Calculated properties

Q: What does DFT-PBEsol give for CaO2 (space group Immm) (-2.25% biaxial strain in the (100) plane)?
A: The volume is 12.3 Å³ per atom.

Task: estimate the r2SCAN+D3(BJ) result for AlGa2Sc2N5 (space group R3m, rhombohedral).
Answer: hole mass (harmonic mean over directions) 0.686 m_e

Q: What does DFT (r2SCAN) give for Al3Ga2As5 (space group R3m, rhombohedral) (P = 4 GPa)?
A: The static permittivity is 10.9.

Task: estimate the DFT-PBEsol result for Fe5W3 (space group R32).
Answer: net moment 0.77 μB per atom